DFT results

ZnRb4Te5 [Ibam] was studied in r2SCAN+rVV10, where its volumetric mass density equals 4.16 g/cm3, its ΔE vs. competing phases equals 65 meV atom⁻¹ and its cohesive energy equals 2.64 eV/atom.

Within DFT-r2SCAN, NbTaS3 [Cm] is found to have a volumetric mass density of 6.65 g/cm3, a ΔE vs. competing phases of 58 meV atom⁻¹ and a cohesive energy of 5.90 eV/atom.

Cu3Ir2 [R-3m] was studied in DFT-r2SCAN, where its volumetric mass density equals 14.85 g/cm3, its ΔE vs. competing phases equals 66 meV atom⁻¹, its cohesive energy equals 5.12 eV/atom and its density of states at the Fermi level equals 0.60 per eV per atom.

Bi3ZnTi2 [P-4m2] was studied in DFT-r2SCAN, where its volumetric mass density equals 9.80 g/cm3, its ΔE vs. competing phases equals 99 meV atom⁻¹, its cohesive energy equals 3.04 eV/atom and its density of states at the Fermi level equals 0.52 per eV per atom.

laughing gas [Pnma] was studied in rev-vdW-DF2, where its volumetric mass density equals 1.52 g/cm3 and its ΔE vs. competing phases equals 190 meV atom⁻¹. In experiments on N2O (solid, Pa-3), the density is 1.605 g/cm³ (78 K).

Within DFT-r2SCAN, PaBeAl3C4 [Cm] is found to have a volumetric mass density of 5.98 g/cm3, a ΔE vs. competing phases of 137 meV atom⁻¹ and a cohesive energy of 5.92 eV/atom.

PbO [I4/mmm] was studied in DFT-r2SCAN, where its volumetric mass density equals 6.54 g/cm3, its ΔE vs. competing phases equals 28 meV atom⁻¹ and its cohesive energy equals 4.02 eV/atom. Experimentally, PbO (phase not stated) has a cohesive energy of 661.5 kJ/mol, or 3.428 eV per atom (standard enthalpy of atomisation at 298 K). Experimentally, PbO (tetragonal, P4/nmm) has a density of 9.355 g/cm³.

La31SnO32Se8S16 [Pmm2] was studied in DFT-r2SCAN, where its volumetric mass density equals 5.60 g/cm3 and its ΔE vs. competing phases equals 26 meV atom⁻¹.

Within DFT-r2SCAN, K16Mo7O29 [Pm] is found to have a volumetric mass density of 2.89 g/cm3, a ΔE vs. competing phases of 41 meV atom⁻¹ and a cohesive energy of 4.80 eV/atom.

Within DFT-r2SCAN, Nb2AlC MAX phase [P63/mmc] is found to have a volumetric mass density of 6.41 g/cm3, a ΔE vs. competing phases of 1 meV atom⁻¹, a cohesive energy of 6.61 eV/atom and a density of states at the Fermi level of 0.39 per eV per atom. Measurements on Nb2AlC (P63/mmc) find a density of 6.5 g/cm³.

CuBi6Ag5Cs12Br36 [C2/m] was studied in DFT-HSE06, where its volumetric mass density equals 4.71 g/cm3.

zinc thioaluminate [P-3m1] was studied in r2SCAN+D4, where its volumetric mass density equals 2.93 g/cm3 and its ΔE vs. competing phases equals 120 meV atom⁻¹. Measurements on ZnAl2S4 (β', P63mc) find a density of 2.63 g/cm³ (298 K).

Be8Zn2PoTe9 [P1] was studied in r2SCAN+rVV10, where its volumetric mass density equals 5.47 g/cm3, its ΔE vs. competing phases equals 14 meV atom⁻¹ and its cohesive energy equals 3.41 eV/atom.

HoMo2SbO9 [C2/c] was studied in DFT-r2SCAN, where its volumetric mass density equals 5.16 g/cm3 and its ΔE vs. competing phases equals -10 meV atom⁻¹.

Within DFT-r2SCAN, Ti8KO8N4 [P-3m1] is found to have a volumetric mass density of 3.66 g/cm3, a ΔE vs. competing phases of 69 meV atom⁻¹, a cohesive energy of 6.47 eV/atom and a density of states at the Fermi level of 0.53 per eV per atom.

Within DFT-r2SCAN, ZrHf2YN5 [Cmcm] is found to have a volumetric mass density of 8.85 g/cm3, a ΔE vs. competing phases of -26 meV atom⁻¹ and a cohesive energy of 7.09 eV/atom.

spinel Rh2MgO4 was studied in DFT-r2SCAN, where its volumetric mass density equals 6.26 g/cm3, its ΔE vs. competing phases equals -7 meV atom⁻¹ and its cohesive energy equals 4.91 eV/atom.

Ga4Pd5Ca2 [Fmmm] was studied in DFT-r2SCAN, where its volumetric mass density equals 7.15 g/cm3, its ΔE vs. competing phases equals 46 meV atom⁻¹, its cohesive energy equals 4.03 eV/atom and its density of states at the Fermi level equals 0.39 per eV per atom.

HfMnO3 [R-3] was studied in r2SCAN+U, where its volumetric mass density equals 7.66 g/cm3 and its ΔE vs. competing phases equals 31 meV atom⁻¹.

Within DFT-r2SCAN, Tc4Mo4Ge8Si8H [P1] (no spin) is found to have a volumetric mass density of 7.40 g/cm3, a cohesive energy of 4.97 eV/atom and a density of states at the Fermi level of 0.172 per eV per atom.

Cu4Ca3BaN4 [P-42m] was studied in DFT-r2SCAN, where its volumetric mass density equals 4.83 g/cm3, its ΔE vs. competing phases equals 56 meV atom⁻¹ and its cohesive energy equals 4.14 eV/atom.

Hf2MnTe2 [I4/mmm] was studied in DFT-r2SCAN, where its volumetric mass density equals 8.98 g/cm3, its cohesive energy equals 4.65 eV/atom and its density of states at the Fermi level equals 0.516 per eV per atom.

silicon nitride [C2/m] was studied in DFT-r2SCAN, where its volumetric mass density equals 2.75 g/cm3, its ΔE vs. competing phases equals 113 meV atom⁻¹ and its cohesive energy equals 5.91 eV/atom. As measured, Si3N4 (phase not stated) has a density of 3.18 g/cm³ (whiskers). As measured, Si3N4 (α, P31c) has a cohesive energy of 3993.2 kJ/mol.

Ta4RuTe4 [C2/c] was studied in DFT-r2SCAN, where its volumetric mass density equals 8.48 g/cm3, its cohesive energy equals 5.66 eV/atom and its density of states at the Fermi level equals 0.239 per eV per atom.